DFT results

1. carbon (C) (space group Fd-3m, cubic), pair made of a substitutional Be dopant and a substitutional N dopant, charge 0, spin 1/2, about Cs symmetry, nucleus: C with 4 C at 1.49 to 1.55 Å, 1.49 Å from the atom with the most spin: r2SCAN on HSE06 geometries (remark: in a test radical the isotropic part was over 25% off the all-electron value) ¹³C Fermi contact term a -10.5 MHz, dipolar ¹³C hyperfine coupling constant T (A∥ = a_iso + 2T) 1.87 MHz